At the r2SCAN ΔSCF level, the Cd-Ge pair (Cd_Ga–Ge_Ga) in wurtzite GaN (charge 0, atom: Cd with 4 N at 2.17 to 2.22 Å, part of the defect) (remark: such values missed their lab check, which had only other elements) shows a Cd 3d core-level binding energy shift relative to substitutional Cd on the Ga site in charge state -1 of 0.47 eV, an initial-state component of the Cd 3d XPS chemical shift, referenced to cadmium substituting for gallium in the -1 charge state of 0.47 eV and a final-state component of the Cd 3d CLS (vs. Cd_Ga with q = -1) of 0.00 eV.